Simulation summary

According to ensemble Monte Carlo (on r2SCAN's valleys corrected by HSE06), In3AlP4 (P-43m) has a (v_peak − vd(2E_peak))/v_peak for electrons at 600 K of 26 %, an electron peak velocity v_peak at 600 K of 1.057 10⁷ cm/s, an electric field to reach 90% of the maximum electron drift velocity at 600 K of 18 kV/cm, a μe along the field (Monte Carlo, 600 K) of 690 cm² V⁻¹ s⁻¹, an electric field at peak electron drift velocity at 600 K of 27 kV/cm and an average electron energy at 100 kV/cm and 600 K of 0.520 eV.

According to ensemble Monte Carlo (on r2SCAN's valleys corrected by HSE06), zincblende aluminium phosphide (F-43m, #216) has a (v_peak − vd(2E_peak))/v_peak for electrons at 600 K of 15 %, an electron peak velocity v_peak at 600 K of 1.099 10⁷ cm/s, an electric field to reach 90% of the maximum electron drift velocity at 600 K of 120 kV/cm, a μe along the field (Monte Carlo, 600 K) of 140 cm² V⁻¹ s⁻¹, an average electron energy at 100 kV/cm and 600 K of 0.151 eV and an electron ⟨v⟩ over the first 50 nm travelled at F = 100 kV/cm and T = 600 K of 0.91 10⁷ cm/s.

According to ensemble Monte Carlo (on r2SCAN's valleys corrected by HSE06), Ga2CuAsS2 (I-4m2, #119) has a (v_peak − vd(2E_peak))/v_peak for electrons at 600 K of 26 %, an electron peak velocity v_peak at 600 K of 1.102 10⁷ cm/s, an electric field to reach 90% of the maximum electron drift velocity at 600 K of 20 kV/cm, a μe along the field (Monte Carlo, 600 K) of 660 cm² V⁻¹ s⁻¹, an electric field at peak electron drift velocity at 600 K of 28 kV/cm and an average electron energy at 100 kV/cm and 600 K of 0.612 eV.

At the ensemble Monte Carlo (on r2SCAN's valleys corrected by HSE06) level, CaCd2P2 (P-3m1) shows a (v_peak − vd(2E_peak))/v_peak for electrons at 600 K of 6 %, an electron peak velocity v_peak at 600 K of 0.827 10⁷ cm/s, an electric field to reach 90% of the maximum electron drift velocity at 600 K of 39 kV/cm, a μe along the field (Monte Carlo, 600 K) of 300 cm² V⁻¹ s⁻¹, an average electron energy at 100 kV/cm and 600 K of 0.356 eV and an electron ⟨v⟩ over the first 50 nm travelled at F = 100 kV/cm and T = 600 K of 1.09 10⁷ cm/s.